Computed values

PET-OMat-S (machine-learned potential) predicts that Au2ZnGeTe4 (space group I-4) has a lowest Γ-point phonon frequency excluding acoustic modes (imaginary reported as negative) of 20.13 1/cm.
LDA predicts that ZnHfN2 (zinc hafnium nitride) (space group R-3m) has a lowest Γ-point phonon frequency excluding acoustic modes (imaginary reported as negative) of 82.84 1/cm.
GGA-PBEsol gives ordered NaSn0.5Ge0.5Br3 (space group R3) a lowest Γ-point phonon frequency excluding acoustic modes (imaginary reported as negative) of 37.92 1/cm.
GGA-PBEsol predicts that CoPdNi2 intermetallic (space group P4/mmm) has a lowest Γ-point phonon frequency excluding acoustic modes (imaginary reported as negative) of 155.9 1/cm.
GGA-PBEsol gives A15 V3Pt (space group Pm-3n) (+1.5% uniaxial strain along [110], other dimensions held) a lowest Γ-point phonon frequency excluding acoustic modes (imaginary reported as negative) of 87.23 1/cm.
r²SCAN predicts that epsilon-manganese has a lowest Γ-point phonon frequency excluding acoustic modes (imaginary reported as negative) of -105.6 1/cm.
LDA predicts that SC16 GaAs (space group Pa-3) (+3% uniaxial strain along [001]) has a lowest Γ-point phonon frequency excluding acoustic modes (imaginary reported as negative) of 61.73 1/cm.
r²SCAN gives HfV3P2 (space group I4mm) (+1.5% biaxial strain in the (110) plane) a lowest Γ-point phonon frequency excluding acoustic modes (imaginary reported as negative) of 109.4 1/cm.